Simulation summary

SCAN run on AuAgLa₂O₄ (P1̄), +1% uniaxial strain along [010] finished: mh* (harmonic average over directions) = 0.847 m0
LDA run on InCoFeHf (F4̄3m) finished: V/N = 14 Å3/atom
HSE12s run on ScNi2Ga (Cmcm) finished: calculated bandgap = 0.0 eV
PBEsol+SOC run on Sn₃Pd₄Hf (R3̄m), on the lattice of HfPd4Al3 finished: electronic density of states near the Fermi level (within about 0.2 eV) = 0.388 states/eV per atom
HSE run on CuAsSe4 (C2/m) finished: electronic density of states near the Fermi level (within about 0.2 eV) = 0.410 states/eV per atom
SOGGA run on Ce2Ag2O2TeS (Imma) finished: magnetization M = 0.2 μ_B/atom
SevenNet-l3i5 (machine-learned potential) run on Fe₂Ti₂Zr₂As₃ (Ima2) finished: formation energy per atom = -0.8 eV/atom
GGA-PBEsol run on CoMoTiMn (P4mm) finished: magnetization M = 0.6 μ_B/atom
WC run on LaPt2Al2 (P4/nmm) finished: electronic density of states near the Fermi level (within about 0.2 eV) = 0.749 states/eV per atom
HSE run on ZnMgSe₂ (R3m), +1.6% biaxial strain in the (10-10) plane finished: lattice parameter c = 41.14 angstrom, mass density = 4.084 g/cc, mean nearest-neighbour (NN) spacing = 2.516 angstrom, minimum distance from Zn to its nearest neighbors = 2.487 angstrom, longest Zn–neighbour distance in the first coordination sphere = 2.523 angstrom, out-of-plane strain normal to (101̄0) = -1.375 %
GGA-PBEsol run on B₄As₃N (P4̄3m) finished: bulk elastic modulus = 169 GPa
HISS+SOC run on PbAu (P6₃/mmc) finished: V/N = 25 Å3/atom
MACE-MPA-0 (machine-learned potential) run on Cu₄NiU (F4̄3m) finished: frequency of the lowest Γ-point optical mode (negative values denote imaginary frequencies) = 88.44 cm^-1
MACE-MPA-0+D3(BJ) (machine-learned potential) run on HfO₃ (Cmcm), +1% biaxial strain in the (010) plane finished: V/N = 13 Å3/atom
EAM (force field) run on Cu₂Pt₉Ti (I4/mmm), I4/mmm order with 67% unlike pairs finished: polycrystalline transverse sound velocity = 1.952 km s⁻¹, Debye temperature ΘD from the average sound velocity = 269.3 K
r²SCAN run on GaAg₂ScS₄ (P1) finished: mass density = 4.177 g/cc, mean nearest-neighbour (NN) spacing = 2.378 angstrom, cell parameter a = 6.778 angstrom, lattice parameter b = 6.875 angstrom, lattice parameter c = 12.93 angstrom
r²SCAN run on B19 RhMo (Pmma), -1% biaxial strain in the (100) plane finished: cell parameter a = 4.436 angstrom, lattice parameter b = 2.711 angstrom, lattice parameter c = 4.768 angstrom, mass density = 11.52 g/cc, mean nearest-neighbour (NN) spacing = 2.703 angstrom, minimum distance from Mo to its nearest neighbors = 2.703 angstrom
SevenNet-l3i5 (machine-learned potential) run on BaCoGa6 (P4/mmm), at 5 GPa finished: V/N = 18 Å3/atom
MACE-MPA-0 (machine-learned potential) run on Mn3Pd (Imm2) finished: frequency of the lowest Γ-point optical mode (negative values denote imaginary frequencies) = 92.22 cm^-1
AM05 run on Ag₃LiNa₂C₆ (R32) (remark: doubtful: it includes the strain energy of another functional's geometry) finished: formation energy per atom = 0.5 eV/atom
GGA-PBEsol run on ZrTi₂C (P6₃/mmc) finished: V/N = 15 Å3/atom
PET-OMat-S (machine-learned potential) run on AuAgPt₆ (P4/mmm), +3% biaxial strain in the (001) plane finished: strain energy = 9.999 meV/atom, average in-plane stress (tensile positive) = 2.937 GPa
SevenNet-l3i5 (machine-learned potential) run on ZnPtY₂ (P4/mmm) finished: V/N = 22 Å3/atom
r2SCAN+rVV10 run on C7H8N4S (P21) finished: mh* (harmonic average over directions) = 3.573 m0